Simulation summary

Compound	Symmetry	Case	Method	Remark	Result
gas-phase dissociative electron attachment e⁻ + Mo(O)EtCl → Mo(O)Et⁻ + Cl	-	-	r2SCAN-D4//ωB97X-D3(BJ)	not checked against measurements; a ground state's spin is unsure	thermochemical threshold at 0 K 3.78 eV
PO adsorbed on Ir(111)	-	-	rev-vdW-DF2	-	shortest interfacial P–Ir bond, adsorbate P to surface Ir 2.29 Å; O–P bond length in the adsorbate 1.48 Å
gaseous Ge(NH2)	-	name: amidogermanium	PBE0-D3(BJ)//ωB97X-D3(BJ)	not checked against measurements	vertical ionization energy 6.94 eV; adiabatic ionisation energy 6.89 eV; adiabatic electron affinity EA_ad 0.28 eV; vertical electron detachment energy of the anion 0.57 eV
single Ir vacancy on Si-terminated IrSi(011) (MnP type)	-	ideal cut, lowest-energy termination	r2SCAN + transition-state theory with r2SCAN vibrations	this method missed its lab check on pure metals' adatoms; the perfect crystal would probably distort at 0 K; a lower path may exist; the crystal distorts easily, so it may depend on the cell; may not be converged with the cell's size	log10 of the surface diffusion coefficient for mass transport times layer thickness, δD_s in cm³/s, at 100 °C along [100] for the stoichiometric crystal -58.3; log10 of the surface diffusion coefficient for mass transport times layer thickness, δD_s in cm³/s, at 300 °C along [100] for the stoichiometric crystal -40.8; log10 of the surface diffusion coefficient for mass transport times layer thickness, δD_s in cm³/s, at 400 °C along [100] for the stoichiometric crystal -35.9
reaction Ir(Me-amd)* → Ir(CH3NC(CH3)NCH2)* + H* on Al/Ir-terminated IrAl(110)	-	Me-amd: N,N'-dimethylacetamidinate	harmonic transition-state theory on RPBE//rev-vdW-DF2	-	log₁₀ of the forward rate constant k$_{f}$ (s⁻¹) at 200 °C 5.1; log₁₀ of the forward rate constant k$_{f}$ (s⁻¹) at 300 °C 6.3; log₁₀ of the forward rate constant k$_{f}$ (s⁻¹) at 400 °C 7.1; log10 k$_{b}$ (s⁻¹ per site, unit coverages) at 300 °C 9.7
bare Al(111) surface	-	Hf atom (bonded to 4 Cl, and to 3 Al of the surface) of intact adsorbed HfCl4, coverage 0.91 per nm²	PBEsol ΔSCF on r2SCAN+rVV10 geometries	not checked against measurements; less sure for a transition metal in a compound	shift in Hf 4f7/2 core ionisation energy (binding energy plus adsorbate-free surface work function) relative to hafnium attached to 4 Cl in HfCl$_{4}$ gas -4.11 eV
Nb in place of one Si atom 0.6 Å below the Si-terminated C54-TiSi2(111) surface	-	axes a < b < c	rev-vdW-DF2	this method missed its lab check on pure metals; the clean surface is partly reconstructed	reaction energy ΔE for host + Nb(s) → Nb-substituted host + Si(s) 1.88 eV; segregation energy relative to the equivalent site 4.4 Å below the surface (negative if this site is favored) 0.42 eV
a-Si$_{3}$N$_{4}$ slab terminated by NH$_{2}$ (4.3 nm⁻²) and NH (4.3 nm⁻²)	-	reaction N-H* + Hf(NMe2)4 → N-Hf(NMe2)3* + HNMe2 (Hf(NMe2)4 = tetrakis(dimethylamido)hafnium) at a full inhibitor layer of dichlorodimethylsilane (bound by SiMe2Cl2 + H* → SiC2H6Cl* + HCl; 2.6 per nm²), less one molecule per cell,, 1.16 nm² cell	rev-vdW-DF2//r2SCAN+rVV10	not checked against measurements; its edge-sharing tetrahedra may be unusually reactive; one patch of a glass that a learned potential made; the slab has a lower form	transition-state energy referenced to the reactants at infinite separation 0.31 eV; activation energy E$_{a}$ referenced to the adsorbed state 1.08 eV; change in transition-state energy on inhibition, inhibited minus uninhibited, most favourable site on each surface 0.95 eV; energy change of reaction from isolated reactants to adsorbed products -0.74 eV; reaction energy between isolated reactants and isolated products -0.41 eV
pristine Cu(111)	-	bis(ethylcyclopentadienyl)ruthenium adsorbed on a full inhibitor layer of pyridine (bound by pyridine → C5H4N* + ½ H2; 4.7 per nm²), less one molecule per cell,, 1.48 nm² cell, gas at 10 Pa	transition-state theory on optB88-vdW//r2SCAN+rVV10	not checked against measurements; with estimated vibrations	log10 of the fractional coverage of physisorbed or chemisorbed intact molecules in equilibrium with the gas at 250 °C, not counting reactions -4.4
substitutional Al on Ni sites at the Σ11 (113)[1$\bar{1}$0] symmetric tilt grain boundary of fluorite-type NiSi$_{2}$	-	one solute atom per 0.72 nm²	RPBE	not checked against measurements	min E$_{seg}$ vs. substitutional solute in bulk NiSi$_{2}$ (E$_{seg}$ < 0: segregation favored) -0.47 eV
elementary step *OH → *H + *O on the Al/Rh-terminated (110) surface of RhAl	-	-	harmonic transition-state theory on optB88-vdW//rev-vdW-DF2	the same calculation in rev-vdW-DF2 missed its lab check on barriers	log₁₀ of the forward rate constant k$_{f}$ (s⁻¹) at 200 °C 5.4; log₁₀ of the forward rate constant k$_{f}$ (s⁻¹) at 300 °C 6.7; log₁₀ of the forward rate constant k$_{f}$ (s⁻¹) at 400 °C 7.6; log10 k$_{b}$ (s⁻¹ per site, unit coverages) at 300 °C 2.5
NbBr$_{2}$ adsorbed on the Si-terminated NbSi$_{2}$(10$\bar{1}$2) surface	-	-	r2SCAN+rVV10//rev-vdW-DF2	the same calculation in rev-vdW-DF2 missed its lab check; the surface itself rearranges	formation energy relative to Nb(s), HBr(g) and H$_{2}$(g) -3.79 eV
cubic GaAs	-	interstitial Mg, charge +2, no free-carrier scattering, 1e20 defects/cm³, 300 K, relaxation-time approximation	r2SCAN + T-matrix and Boltzmann transport	this method missed its lab check on dopants that give free carriers; the defect's scattering is probably a little low	phonon frequency at 50% thermal conductivity accumulation 1.5 THz; phonon MFP at 50% thermal conductivity accumulation 310 nm
amorphous In$_{3}$GaZn$_{2}$O$_{8}$ capped with amorphous Al$_{2}$O$_{3}$	-	model's 4 O atoms bonded to three In in the amorphous In3GaZn2O8 in a stack	PBEsol on HSE06 geometries	atoms' shifts narrowly missed their lab check; one small model of the interface	⟨ΔE$_{B}$⟩ of O 1s (initial state, zero at the mean line inside the amorphous In$_{3}$GaZn$_{2}$O$_{8}$) -0.22 eV; lowest initial-state contribution to the oxygen 1s chemical shift from the mean peak position inside the amorphous In$_{3}$GaZn$_{2}$O$_{8}$ -0.31 eV; maximum initial-state O 1s XPS chemical shift, measured from the mean peak position inside the amorphous In$_{3}$GaZn$_{2}$O$_{8}$ -0.09 eV
α-cristobalite SiO2(101) with 4.9 single silanols per nm²	-	band of the bend of OH bonded to Si (mixed with the motion of the slab's own bonds; the 3rd highest in wavenumber of 3 such; one mode per cell) at the reacting site after the step O-H* + HfCp(NMe2)3 → O-Hf(C5H5)(NMe2)2* + HNMe2, 1.6 nm² cell	DFT-PBEsol	not checked against measurements; the product may have lower forms; rough, from few k-points	infrared band strength per cell, summed over the two in-plane axes 70 km/mol
CHC(C)C(ads) → CHCC(ads) + C(ads) on Ru(10$\bar{1}$5)	-	-	RPBE//rev-vdW-DF2	not checked against measurements	energy of reaction with all species adsorbed separately -1.20 eV
bare TiN(100) surface	-	reaction MoO2Cl2 → MoO2Cl* + Cl* at a full inhibitor layer of 1,2,4-triazole (bound by triazole → C2H2N3* + ½ H2; 5.6 per nm²), 1.78 nm² cell, gas at 10 Pa	transition-state theory on optB88-vdW//r2SCAN+rVV10	not checked against measurements; with estimated vibrations	k$_{B}$ T² d ln k/dT for the reaction from the adsorbed state at 400 °C 1.97 eV; log10[k(400 °C)/s⁻¹] for the adsorbed precursor state reacting -1.5; log10(k$_{rev}$/s⁻¹) at 400 °C 2.2; log10 of the forward rate per site in s⁻¹ at 400 °C, ignoring the reverse reaction -9.6
the gas-phase ion-pair formation e⁻ + MoCl5(SMe) → MoCl5⁻ + SMe⁺ + e⁻	-	-	ωB97M-V//ωB97X-D3(BJ)	not checked against measurements; far from the other functionals; spin-contaminated	thermochemical threshold at 0 K 5.52 eV
BaPtGe$_{3}$	I4mm	r2SCAN structure	hybrid DFT (HSE06)	-	ballistic-limit conductance per cross-sectional area, current crossing the (001) plane 0.342 ×10¹⁵ S/m²; ballistic-limit conductance per cross-sectional area, current crossing the (100) plane 0.441 ×10¹⁵ S/m²; ballistic-limit conductance per cross-sectional area, current crossing the (110) plane 0.436 ×10¹⁵ S/m²; ballistic-limit conductance per cross-sectional area, current crossing the (101) plane 0.433 ×10¹⁵ S/m²; ballistic-limit conductance per cross-sectional area, current crossing the (111) plane 0.433 ×10¹⁵ S/m²
reduced-density amorphous InGaZnO$_{4}$ (ρ = 5.53 g cm⁻³)	-	O atom (bonded to 2 In and 2 Zn; 3.93 Å from the defect) at interstitial H (charge +1; as a hydroxyl; nearest metals Zn at 2.5 Å, In at 2.6 Å, In at 2.6 Å, In at 2.7 Å and Ga at 2.9 Å)	DFT (r2SCAN)	not checked against measurements; a learned potential made the glass; without the cell's charged background, about 0.2 eV higher per unit of positive charge; with the core hole its sign may differ	ΔE$_{B}$(O 1s, initial state) with respect to the pristine-film O average 0.39 eV; initial-state chemical shift of the O 1s XPS binding energy from the same atom's defect-free value 0.06 eV
gas-phase dissociative ionization e⁻ + Si(NEt2)(OMe)2 → Si(OMe)2⁺ + NEt2 + 2 e⁻	-	-	B2GP-PLYP-D3(BJ)//ωB97X-D3(BJ)	not checked against measurements	thermochemical threshold at 0 K 10.36 eV
gas-phase reaction BMe(NH2)2 → BMe(NH2) + NH2	-	-	PBE0-D3(BJ)	not checked against measurements	bond-breaking enthalpy at 298 K 518.6 kJ mol⁻¹; entropy of reaction at 298 K and 1 bar 169 J/(mol K)
Al5W	P6322	averaged over orientations, single crystal with fully diffuse surfaces	r2SCAN + a Boltzmann size-effect model	not checked against measurements; its bulk resistivity comes from a calculation that missed its lab check	295 K resistivity of a 5 nm-thick film 32.7 μΩ cm; 295 K resistivity of a 10 nm-thick film 22.6 μΩ cm; 295 K resistivity of a 20 nm-thick film 16.9 μΩ cm; 295 K resistivity of a 50 nm-thick film 13.2 μΩ cm
Al-doped polar orthorhombic HfO$_{2}$ (Pca2₁) with Al on 12.5% of cation sites, compensating vacancies on 3.12% of O sites, and the dopants filling adjacent cation planes normal to b in turn	-	stress-free, Hf28Al4O62 cell, uniform polarization reversal with oxygen crossing the cation planes, through Pbcm	r2SCAN+rVV10	-	anion switching displacement relative to the cations (mean) 0.773 Å; anion effective charge Z$_{eff}$ averaged over its displacement -2.03 e